DFT results

Hf4SiGe3O16 (P-43m) by MACE-MPA-0+D3(BJ) (machine-learned potential) => frequency of the highest optical mode at Γ in the computed cell 966.8 cm^-1, energy relative to the composition-weighted average of HfSiO4 and HfGeO4 in their F-43m forms 1.584 meV per atom
(11-20) SiGe3 surface (P3m1), 4.0 Å film with H-terminated surfaces by PBEsol => ionization potential 5.40 eV
WMoC2 (Pmm2), P substituting for C (next to 4 Mo and 2 W), 6.25% P by PBEsol => unit-cell parameter a 2.841 angstrom, lattice parameter b 2.919 angstrom, unit-cell parameter c 5.049 angstrom, doped-site bond distance d_avg, averaged over the 6 nearest neighbours 2.299 angstrom, change in cell volume per atom 2.475 %
AlB2-type TaB2, (0001) biaxial strain, ε∥ = +0.75% by r2SCAN => DOS within ~0.4 eV of EF 0.306 states/eV per atom
Si3C2Ge (P21), N substituting for C (site 1 of 2), 1 in 8 by PBEsol => calculated E_LUMO − E_HOMO 0.000 eV
rhombohedral GeSe, isolated sheet, N = 5 layers by rev-vdW-DF2 => ⟨dNN⟩ 2.608 angstrom, thickness between the outermost atoms 16.16 angstrom, mean interlayer d-spacing 3.695 angstrom
NbRu2Al (P4/mmm) by PBE => unit-cell parameter a 3.113 angstrom, unit-cell parameter c 6.104 angstrom, mass per unit volume 9.039 g/cm3, ⟨dNN⟩ 2.669 angstrom, shortest nearest-neighbor distance 2.659 angstrom
MgZn5O6 (R3), neutral Zn vacancy (V_{Zn}) (site 2 of 3), 24-site supercell by PW91 => calculated widest band gap in the vicinity of the Fermi level 1.515 eV, calculated E_LUMO − E_HOMO 0.000 eV
(11-20) Mg2AsI surface (R3m), film 8.8 angstroms in thickness by LDA => ionization potential 5.28 eV
(100) HfZrN surface (Pmn21), film 6.5 angstroms in thickness by PBEsol => ⟨dNN⟩ 2.120 angstrom, z_max − z_min of the slab's atomic positions 4.692 angstrom, shortest nearest-neighbor distance 2.032 angstrom
In3Ga2P4As (R3m) by PBE => formation energy from the elements -0.26 eV/atom
TaWGeSi3 (Amm2) by optB86b-vdW (remark: doubtful: it includes the strain energy of another functional's geometry) => formation energy from the elements -0.26 eV/atom
(010) IrPtGe2 surface (Pmc21), film 6.3 angstroms in thickness by PBEsol => DOS within ~0.2 eV of EF 0.403 states/eV per atom
Zn3CdTe2Se2 (Fmm2) by PBE => mass per unit volume 5.353 g/cm3, ⟨dNN⟩ 2.576 angstrom, unit-cell parameter a 8.588 angstrom, lattice parameter b 8.622 angstrom, unit-cell parameter c 12.09 angstrom, mean Cd–neighbor distance (4 nearest neighbors) 2.757 angstrom
(010) BaAsBr surface (Cc), film 9.8 angstroms in thickness by HSE06 (remark: doubtful: the cells may differ in a second way, such as a distortion that only some of them made, so their differences needn't come from the stated change) => calculated band gap 0.91 eV
In3GaSe4, isolated sheet by r2SCAN (remark: doubtful) => ionization potential 6.18 eV